wurtzite-structure AlN with 16.7% of its cation sites occupied by In, single-domain (0001) epitaxial film, -1% biaxial strain, alloy modeled by one Al40In8N48 SQS | r2SCAN+rVV10 | clamped-ion contribution to the piezoelectric constant e33 -0.57 C/m2 | ion-relaxation contribution to e33 1.77 C/m2 | clamped-ion C33 469 GPa
Ru(0001) surface covered by a quarter monolayer of oxygen on hcp sites in a (2×2) pattern, reaction Ru(dmbd)(CO)3 → Ru(dmbd)(CO)2* + CO* (Ru(dmbd)(CO)3 = tricarbonyl(2,3-dimethylbutadiene)ruthenium), lateral cell area: 1.01 nm² | rev-vdW-DF2//r2SCAN+rVV10 (remark: r2SCAN+rVV10 missed its lab check on barriers) | activation barrier relative to the adsorbed state 0.36 eV | transition-state energy referenced to the reactants at infinite separation -2.73 eV